Task: estimate the hybrid DFT (HSE06) result for Mn on Ga's site in α-Ga2O3 (space group R-3c) (remark: not converged with the cell's size; less sure for a partly filled d or f shell; a charge may not be stable; the carriers may be the host's own; the host's gap may be too narrow; this method missed its lab check).
Answer: transition level above valence band (+2/+1) 0.08 eV and transition level below conduction band (+2/+1) 4.56 eV

Task: estimate the r²SCAN+rVV10 with HSE06 band edges result for Re on W's site in 2H-WSe2 (space group P63/mmc) (remark: spin-orbit coupling matters here, and is left out; less sure for a partly filled d or f shell).
Answer: transition level above valence band (+1/0) 1.08 eV and transition level below conduction band (+1/0) 0.42 eV

Q: What does DD-PBE0 on r²SCAN geometries give for an extra Ru atom in amorphous ZrO2 (mean over cells' lowest sites) (remark: not checked against measurements; a learned potential made the glass)?
A: The transition level above valence band (+4/+3) is 2.12 eV, the transition level above valence band (+3/+2) is 2.75 eV, the transition level above valence band (+2/+1) is 3.65 eV, the transition level above valence band (+1/0) is 3.89 eV and the transition level above valence band (0/-1) is 4.65 eV.

Q: What does hybrid DFT (HSE06) give for the Sb_N defect in beta-Si3N4 (N site type: 3 × Si at mean 1.74 Å, spin polarization 0 μB at q = -2 and 1 μB at q = -3) (remark: it has rearranged away from the named sites; one charge is never the lowest (negative U))?
A: The transition level above valence band (-2/-3) is 5.23 eV and the transition level below conduction band (-2/-3) is 0.54 eV.

Task: estimate the dielectric-dependent range-separated hybrid r²SCAN result for Cl on S's site in free-standing monolayer MoS2 (2H) under 2% biaxial tension (remark: a charge is only barely stable; such values missed their lab check).
Answer: transition level above valence band (0/-1) 2.16 eV, transition level below conduction band (0/-1) 0.08 eV and transition level relative to the vacuum level (0/-1) -4.35 eV

Task: estimate the G0W0 from r²SCAN + r²SCAN relaxation energies result for F on N's site in Si2ON2 (space group Cmc21) (remark: a charge may not be stable; the host's gap may be too narrow; the carriers probably lie mostly on the host's atoms; not converged with the cell's size; not checked against measurements).
Answer: transition level above valence band (0/-1) 5.24 eV and transition level above valence band (-1/-2) 5.19 eV

Q: What does DD-RSH-CAM give for the N_O defect in ZrO2 (space group P4_2/nmc) (remark: an unsure finite-size correction; this method missed its lab check)?
A: The transition level above valence band (+5/+4) is 1.89 eV and the transition level below conduction band (+5/+4) is 4.78 eV.

Q: What does r²SCAN+rVV10+SOC give for In_S defect in a free-standing 2H-WS2 monolayer (remark: such values missed their lab check)?
A: The transition level above valence band (+1/0) is 0.41 eV, the transition level below conduction band (+1/0) is 1.30 eV, the transition level relative to the vacuum level (+1/0) is -5.31 eV, the transition level above valence band (0/-1) is 1.50 eV, the transition level below conduction band (0/-1) is 0.21 eV and the transition level relative to the vacuum level (0/-1) is -4.22 eV.